wurtzite-type AlN with indium substituted on 8.33% of the cation sites, (0001) film at -3% biaxial strain, one quasi-random Al44In4N48 cell by LDA (remark: the same calculation in r2SCAN+rVV10 missed its lab check) -> ion-clamped dielectric constant perpendicular to c 4.58, ε∞,∥ 4.89
wurtzite AlN co-doped with Ca (12.5% of cation sites) and Hf (12.5% of cation sites), stress-free, one quasi-random Al36Ca6Hf6N48 cell by r2SCAN+rVV10 (remark: this method missed its lab check) -> ion-clamped dielectric constant perpendicular to c 4.78, ε∞,∥ 5.00
wurtzite ZnO with Li on 25% of the cation sites and B on 25% of the cation sites, stress-free, one quasi-random Zn24Li12B12O48 cell by PBEsol (remark: the same calculation in r2SCAN+rVV10 missed its lab check) -> ion-clamped dielectric constant perpendicular to c 3.64, ε∞,∥ 3.69
wurtzite Al0.75Sc0.25N with germanium substituted on 12.5% of cation sites and a compensating cation-vacancy concentration of 4.17% of cation sites, stress-free, one quasi-random Al28Sc12Ge6N48 cell by r2SCAN (remark: the same calculation in r2SCAN+rVV10 missed its lab check) -> ion-clamped dielectric constant perpendicular to c 4.93, ε∞,∥ 5.13
wurtzite-type Ga0.75Sc0.25N with indium substituted on 8.33% of the cation sites, stress-free, one quasi-random Ga32Sc12In4N48 cell by HSE06 (remark: the same calculation in r2SCAN+rVV10 missed its lab check) -> ion-clamped dielectric constant perpendicular to c 5.39, ε∞,∥ 5.54
wurtzite-type Al0.75Sc0.25N with gallium substituted on 8.33% of the cation sites, (0001) film at -3% biaxial strain, one quasi-random Al32Sc12Ga4N48 cell by r2SCAN+rVV10 (remark: this method missed its lab check) -> ion-clamped dielectric constant perpendicular to c 4.86, ε∞,∥ 5.06
wurtzite GaN co-doped with Li (12.5% of cation sites) and Zr (25% of cation sites), stress-free, one quasi-random Ga30Zr12Li6N48 cell by HSE06 (remark: the same calculation in r2SCAN+rVV10 missed its lab check) -> ion-clamped dielectric constant perpendicular to c 5.58, ε∞,∥ 5.80
wurtzite AlN co-doped with Ca (8.33% of cation sites) and Si (8.33% of cation sites), (0001) film at -2% biaxial strain, one quasi-random Al40Ca4Si4N48 cell by r2SCAN (remark: the same calculation in r2SCAN+rVV10 missed its lab check) -> ion-clamped dielectric constant perpendicular to c 4.30, ε∞,∥ 4.52
wurtzite-type AlN containing 8.33 at.% substitutional arsenic on an anion basis, stress-free, Al48N44As4 cell by r2SCAN (remark: the same calculation in r2SCAN+rVV10 missed its lab check) -> ion-clamped dielectric constant perpendicular to c 4.66, ε∞,∥ 4.99
wurtzite-type Zn0.67Mg0.33O with calcium substituted on 4.17% of the cation sites, stress-free, one quasi-random Zn30Mg16Ca2O48 cell by LDA (remark: the same calculation in r2SCAN+rVV10 missed its lab check) -> ion-clamped dielectric constant perpendicular to c 3.95, ε∞,∥ 4.03
wurtzite AlN co-doped with Ca (16.7% of cation sites) and Si (16.7% of cation sites), (0001) film at 0% biaxial strain, one quasi-random Al32Ca8Si8N48 cell by LDA (remark: the same calculation in r2SCAN+rVV10 missed its lab check) -> ion-clamped dielectric constant perpendicular to c 4.82, ε∞,∥ 4.95
wurtzite-type Al0.83Sc0.17N with gadolinium substituted on 16.7% of the cation sites, stress-free, one quasi-random Al32Sc8Gd8N48 cell by r2SCAN+rVV10 (remark: this method missed its lab check) -> ion-clamped dielectric constant perpendicular to c 5.22, ε∞,∥ 5.34
wurtzite-type ZnO with cadmium substituted on 25% of the cation sites, stress-free, one quasi-random Zn36Cd12O48 cell by r2SCAN (remark: the same calculation in r2SCAN+rVV10 missed its lab check) -> ion-clamped dielectric constant perpendicular to c 4.95, ε∞,∥ 4.97
wurtzite-type ZnO with cadmium substituted on 16.7% of the cation sites, stress-free, one quasi-random Zn40Cd8O48 cell by r2SCAN (remark: the same calculation in r2SCAN+rVV10 missed its lab check) -> ion-clamped dielectric constant perpendicular to c 4.73, ε∞,∥ 4.76
wurtzite AlN co-doped with Sr (4.17% of cation sites) and Ti (4.17% of cation sites), stress-free, one quasi-random Al44Sr2Ti2N48 cell by r2SCAN (remark: the same calculation in r2SCAN+rVV10 missed its lab check) -> ion-clamped dielectric constant perpendicular to c 4.48, ε∞,∥ 4.68
wurtzite-type Al0.75Sc0.25N with yttrium substituted on 8.33% of the cation sites, stress-free, one quasi-random Al32Sc12Y4N48 cell by LDA (remark: the same calculation in r2SCAN+rVV10 missed its lab check) -> ion-clamped dielectric constant perpendicular to c 5.44, ε∞,∥ 5.68
wurtzite AlN co-doped with Mg (4.17% of cation sites) and Si (4.17% of cation sites), stress-free, one quasi-random Al44Mg2Si2N48 cell by HSE06 (remark: the same calculation in r2SCAN+rVV10 missed its lab check) -> ion-clamped dielectric constant perpendicular to c 4.13, ε∞,∥ 4.31
wurtzite GaN, (0001) film at -2% biaxial strain by PBEsol (remark: the same calculation in r2SCAN+rVV10 missed its lab check) -> ion-clamped dielectric constant perpendicular to c 5.67, ε∞,∥ 6.03
wurtzite ZnO with Ga on 8.33% of the cation sites and compensating vacancies on 4.17% of the cation sites, stress-free, one quasi-random Zn42Ga4O48 cell by r2SCAN (remark: the same calculation in r2SCAN+rVV10 missed its lab check) -> ion-clamped dielectric constant perpendicular to c 4.18, ε∞,∥ 4.24
wurtzite-type Ga0.75Sc0.25N with aluminum substituted on 8.33% of the cation sites, stress-free, one quasi-random Ga32Sc12Al4N48 cell by HSE06 (remark: the same calculation in r2SCAN+rVV10 missed its lab check) -> ion-clamped dielectric constant perpendicular to c 5.22, ε∞,∥ 5.36
wurtzite-type GaN with lanthanum substituted on 8.33% of the cation sites, (0001) film at -2% biaxial strain, one quasi-random Ga44La4N48 cell by LDA (remark: the same calculation in r2SCAN+rVV10 missed its lab check) -> ion-clamped dielectric constant perpendicular to c 6.05, ε∞,∥ 6.36
wurtzite AlN co-doped with Mg (16.7% of cation sites) and Hf (16.7% of cation sites), (0001) film at +1% biaxial strain, one quasi-random Al32Mg8Hf8N48 cell by r2SCAN+rVV10 (remark: this method missed its lab check) -> ion-clamped dielectric constant perpendicular to c 4.78, ε∞,∥ 5.04
wurtzite-type GaN with neodymium substituted on 4.17% of the cation sites, stress-free, one quasi-random Ga46Nd2N48 cell by LDA (remark: the same calculation in r2SCAN+rVV10 missed its lab check) -> ion-clamped dielectric constant perpendicular to c 5.88, ε∞,∥ 6.02
wurtzite AlN co-doped with Zn (4.17% of cation sites) and Hf (4.17% of cation sites), stress-free, one quasi-random Al44Zn2Hf2N48 cell by LDA (remark: the same calculation in r2SCAN+rVV10 missed its lab check) -> ion-clamped dielectric constant perpendicular to c 4.67, ε∞,∥ 4.93